Simulation summary

orthorhombic CoWP(010) (Pnma), 3.8 Å thick film | LDA | density of states N(E) averaged over approximately E$_{F}$ ± 0.2 eV 1.048 states/eV per atom
monoclinic WSSe (Pm), atomically thin sheet, 3 monolayers | PBE+D3(BJ) | average nearest-neighbor distance ⟨d$_{NN}$⟩ 2.451 angstrom | thickness between the outermost atoms 15.78 angstrom | mean layer spacing 6.259 angstrom
Gd2O3 (R-3c), (0001) surface, 7.5 Å film | PBEsol | ionisation energy 3.28 eV
In5N2P3 (Imm2), (100) surface, 5.8 Å film | PBE | ionisation energy 5.01 eV
rhombohedral InAlPSb(11-20) (R3m), 4.2 Å thick film | PBEsol | average nearest-neighbor distance ⟨d$_{NN}$⟩ 2.455 angstrom | film thickness (nucleus to nucleus) 3.225 angstrom | shortest interatomic distance 2.303 angstrom
monoclinic GeSi$_{2}$N$_{4}$ (Pm), Sb at the Ge position (SbGe) (site 1 of 2), site fraction 1/4 | r2SCAN | a 7.718 angstrom | b lattice parameter 2.978 angstrom | c-axis lattice parameter 8.040 angstrom | doped-site bond distance d$_{avg}$, averaged over the 4 nearest neighbours 2.005 angstrom | change in average atomic volume 2.980 %
tetragonal Ti$_{2}$AgIn(110) (P4mm), 9.3 Å thick film | LDA | surface formation energy 1.46 J/m2
In2Ga2SSe3 (P3m1), Ge substituting for Ga (site 2 of 2), 1 in 8 | LDA (remark: doubtful: it includes the strain energy of another functional's geometry) | substitution energy E$_{sub}$ 1.43 eV
trigonal NbMoCr$_{2}$Al$_{2}$C$_{2}$ (P3m1) | PBEsol (remark: doubtful: the average over energy may be far from the value at the Fermi level itself, and can even change the other way) | density of states N(E) averaged over approximately E$_{F}$ ± 0.4 eV 0.653 states/eV per atom
TiTaC (R3m), (11-20) surface, 7.7 Å film | PBEsol | surface formation energy 3.48 J/m2
α-Ta2C (P-3m1), (11-20) surface, 4.6 Å film | PBEsol | surface formation energy 3.71 J/m2
hexagonal MoSiC$_{2}$ (P6$_{3}$mc) | PBEsol | C33 450.4 GPa | C44 75.24 GPa | Poisson's ratio (Hill) 0.303 | speed of sound (longitudinal, polycrystalline) 8.200 km s⁻¹ | transverse sound velocity v$_{t}$ of the polycrystalline aggregate 4.362 km s⁻¹ | Θ$_{D}$ (elastic) 643.1 K
orthorhombic TiNb$_{2}$N$_{3}$ (Cmcm) | r2SCAN | density of states N(E) averaged over approximately E$_{F}$ ± 0.4 eV 0.369 states/eV per atom
tetragonal ordered Na$_{0.5}$Li$_{0.5}$Cl (P4/mmm) | r2SCAN | calculated lowest direct bandgap 6.500 eV
Al12P9SbAs2 (Cm) | GFN1-xTB (tight binding) | excess enthalpy over a mechanical mixture of R3m Al$_{4}$P$_{3}$As and R3m Al$_{4}$P$_{3}$Sb -3.268 meV atom⁻¹
hexagonal LaY (P-6m2) | PBEsol | C13 23.94 GPa | C33 60.37 GPa | C44 16.16 GPa
C54-titanium disilicide, neutral Ti-site vacancy (VTi), 36-atom cell, Ti-rich growth conditions | PBEsol | defect formation energy 4.09 eV
tetragonal beryllium sulfate (I-4), neutral Be-site vacancy (VBe), 30 atoms per supercell | PBE | total spin moment m$_{s}$ of the cell 2 μB | maximum atom-resolved spin moment 0.238 μB
cesium-I | PBEsol | Poisson's ratio (Hill) 0.345 [observed: Poisson's ratio 0.295]
NiBi2 (C2/m), (001) surface, 16.4 Å film | PBEsol | workfunction 4.06 eV
CdCoBr$_{4}$, atomically thin sheet | LDA | density of states N(E) averaged over approximately E$_{F}$ ± 0.4 eV 0.643 states/eV per atom | spin polarization P close to the Fermi level -92.36 % | maximum atom-resolved spin moment 2.431 μB
rhombohedral PbSiGe$_{2}$ (R3m) | PBE | E$_{form}$ 0.23 eV atom⁻¹
In3AlN4 (Pmmm) | PBEsol | calculated energy gap 0.28 eV
TaWSi4 (Cmmm), Nb substituting for Ta, 1 in 6 | PBEsol | a 4.568 angstrom | b lattice parameter 7.975 angstrom | c-axis lattice parameter 4.563 angstrom | doped-site bond distance d$_{avg}$, averaged over the 10 nearest neighbours 2.643 angstrom | change in average atomic volume 0.028 %